First-principles data

MnFeNi2B3 (Pnma) was studied in r²SCAN, where its formation energy equals -0.30 eV/atom.